First-principles data

Task: estimate the DD-PBE0 on HSE06 geometries result for the complex formed by a substitutional Mn impurity at the Ga site and a substitutional Sn impurity at the Ga site (Mn_Ga–Sn_Ga) in GaN (gallium nitride) (charge +1, spin 2, about C1 symmetry, nucleus: Ga with 4 N at 1.92 to 1.96 Å, 3.26 Å from the atom with the most spin) (remark: the isotropic part lacks core polarization).
Answer: ⁶⁹Ga isotropic hyperfine coupling 18.5 MHz and anisotropic part (A∥ − a_iso)/2 of the ⁶⁹Ga hyperfine interaction 1.15 MHz